Calculated properties

Within r2SCAN ΔSCF, an In atom (with a share of the trapped electrons; neighbours O at 2.17, 2.24, 2.26, 2.26 and 2.49 Å; nearest metal In at 2.95 Å; 4.81 Å from the defect) at an O vacancy holding one H (charge -1; as H on metal; the missing O was bonded to 2 In and 1 Ga; nearest metals Ga at 1.6 Å, In at 2.1 Å, In at 2.7 Å, Ga at 3.5 Å and Ga at 3.6 Å) in amorphous phase of InGaZnO₄ (270 K/ps quench) (remark: not checked against measurements; a learned potential made the glass; it may ionize in a larger cell; metals trap two of the electrons, and in HSE06 such forms are almost never as stable as charge +1; without the cell's charged background, about 0.2 eV higher per unit of positive charge) is found to have an indium 3d core-level binding energy minus its mean value in the film without defects of -0.16 eV.
The reaction O-H* + Zr(NMe2)4 → O-Zr(NMe2)3* + HNMe2 (with further changes of bonds; Zr(NMe2)4 = tetrakis(dimethylamido)zirconium) on a-SiO₂ slab with 4.1 surface OH per nm² (slab cell with a surface area of 1.45 nm²) was studied in r2SCAN+rVV10 (remark: not checked against measurements; one patch of a glass that a learned potential made; other bonds change too; the slab has a lower form), where its reaction energy to the adsorbed products, relative to the separated reactants equals -3.31 eV, its ΔE_rxn (separated reactants → separated products) equals -2.03 eV and its energy required to desorb the gaseous product equals 1.28 eV.